DFT results

formula; space group; system; theory; result
Sn₂Ge₃Se₂Te₃; R3m, No. 160; neutral missing germanium atom (site 3 of 3), 40-site supercell; r²SCAN; "mean radial displacement of the defect's first coordination shell (positive outward) 0.232 angstrom; displacement d_max of the most displaced host atom 0.417 angstrom"
SrAuSi; P-6m2, No. 187; substitutional lithium on the gold site, site fraction 1/8; r²SCAN+SOC; substitution energy E_sub 1.51 eV